## a-InGaZnO4, O atom (bonded to 1 In, 1 Ga and 1 Zn; 3.02 Å from the defect) at interstitial H (charge +1; as a hydroxyl; nearest metals Ga at 2.5 Å, In at 2.6 Å, In at 2.8 Å, Zn at 2.8 Å and Ga at 2.8 Å)
r2SCAN results
remark: such values missed their lab check; a learned potential made the glass
¹⁷O quadrupolar coupling constant C_Q: 4.33 MHz
asymmetry parameter η of the electric field gradient tensor: 0.10

## In-Ga-O in the amorphous phase (In:Ga at. ratio 3:1), O atom (bonded to 2 In and 1 Ga; 2.89 Å from the defect) at an O vacancy holding two H (charge +2; as one H on metal and a hydroxyl; the missing O was bonded to 1 In and 2 Ga; nearest metals In at 1.8 Å, Ga at 1.8 Å, Ga at 2.7 Å, Ga at 2.9 Å and Ga at 3.5 Å)
LAK on r2SCAN geometries results
remark: such values missed their lab check; a learned potential made the glass
¹⁷O quadrupolar coupling constant C_Q: -4.84 MHz

## amorphous In-Ga-Zn oxide (In:Ga:Zn = 2:1:3), O atom (bonded to 1 Ga and 2 Zn; to 1 Ga and 3 Zn without the defect; 3.01 Å from the defect) at an O vacancy (charge +2; the missing O was bonded to 2 In, 1 Ga and 1 Zn; nearest metals In at 2.4 Å, In at 2.5 Å, Zn at 2.6 Å, Ga at 2.8 Å and Zn at 2.9 Å)
r2SCAN results
remark: such values missed their lab check; a learned potential made the glass
¹⁷O quadrupolar coupling constant C_Q: 3.89 MHz
asymmetry parameter η of the electric field gradient tensor: 0.55

## In-Zn-O in the amorphous phase (In:Zn at. ratio 5:1), O atom (bonded to 4 In at 2.13 to 2.25 Å), quenched structure 1, no defects
LAK on r2SCAN geometries results
remark: such values missed their lab check; a learned potential made the glass
¹⁷O quadrupolar coupling constant C_Q: -1.22 MHz

## amorphous In-Zn oxide (In:Zn = 1:1), O atom (bonded to 3 In; 2.79 Å from the defect) at interstitial H (charge -1; as H on metal; nearest metals In at 1.8 Å, In at 2.0 Å, In at 2.9 Å, In at 2.9 Å and In at 3.0 Å)
LAK on r2SCAN geometries results
remark: such values missed their lab check; a learned potential made the glass; usually not the lowest form at this charge
¹⁷O quadrupolar coupling constant C_Q: 3.39 MHz

## amorphous In-Zn oxide (In:Zn = 1:3), O atom (bonded to 1 In and 3 Zn at 1.96 to 2.32 Å), defect-free, quenched sample 3
HSE06 on r2SCAN geometries results
remark: such values missed their lab check; a learned potential made the glass
¹⁷O quadrupolar coupling constant C_Q: -2.58 MHz

## amorphous In-Ga-Zn oxide (In:Ga:Zn = 4:2:3), O atom (bonded to 1 In and 3 Zn; 3.94 Å from the defect) at an O vacancy (charge +2; the missing O was bonded to 1 In, 1 Ga and 1 Zn; nearest metals Zn at 2.1 Å, Ga at 2.4 Å, In at 2.5 Å, In at 3.0 Å and Zn at 3.0 Å)
HSE06 on r2SCAN geometries results
remark: such values missed their lab check; a learned potential made the glass
¹⁷O quadrupolar coupling constant C_Q: -2.78 MHz

## amorphous mixed oxide of indium, gallium and zinc in the atomic proportions 1:3:2, O atom (bonded to 1 In, 1 Ga and 1 Zn; 2.52 Å from the defect) at an O vacancy holding one H (charge -1; as H on metal; the missing O was bonded to 1 In, 1 Ga and 2 Zn; nearest metals Ga at 1.5 Å, Zn at 1.9 Å, Zn at 2.6 Å, In at 2.7 Å and Ga at 3.6 Å)
LAK on r2SCAN geometries results
remark: such values missed their lab check; a learned potential made the glass; it may ionize in a larger cell; metals trap two of the electrons, and in HSE06 such forms are almost never as stable as charge +1
¹⁷O quadrupolar coupling constant C_Q: 5.20 MHz

## amorphous mixed oxide of indium, gallium and zinc in the atomic proportions 4:1:1, O atom (bonded to 3 In; 3.66 Å from the defect) at interstitial H (charge -1; as a hydroxyl; nearest metals Ga at 2.3 Å, In at 2.4 Å, In at 2.6 Å, Zn at 2.7 Å and In at 2.7 Å)
HSE06 on r2SCAN geometries results
remark: such values missed their lab check; a learned potential made the glass; metals trap two of the electrons, and in HSE06 such forms are almost never as stable as charge +1
¹⁷O quadrupolar coupling constant C_Q: 5.50 MHz

## a-In2O3, O atom (bonded to 4 In at 2.14 to 2.25 Å), quenched structure 3, no defects
r2SCAN with semicore states results
remark: such values missed their lab check; a learned potential made the glass
¹⁷O quadrupolar coupling constant C_Q: 1.86 MHz

## amorphous mixed oxide of indium, gallium and zinc in the atomic proportions 10:1:1, O atom (bonded to 2 In and 1 Zn at 1.99 to 2.05 Å), quenched structure 2, no defects
r2SCAN with semicore states results
remark: such values missed their lab check; a learned potential made the glass
¹⁷O quadrupolar coupling constant C_Q: 4.59 MHz

## amorphous mixed oxide of indium, gallium and zinc in the atomic proportions 3:1:2, O atom (bonded to 3 In and 1 Zn at 1.97 to 2.23 Å), quenched structure 4, no defects
LAK on r2SCAN geometries results
remark: such values missed their lab check; a learned potential made the glass
¹⁷O quadrupolar coupling constant C_Q: 1.32 MHz